Calculated properties

## Au-Zn compound Au$_{2}$Zn (No. 194)
r2SCAN results
average interband dielectric loss factor ε″ over the 800–2500 nm band: 15

## Sc-Ru-Ir-In compound ScRuIrIn (No. 47)
r2SCAN results
average interband dielectric loss factor ε″ over the 800–2500 nm band: 17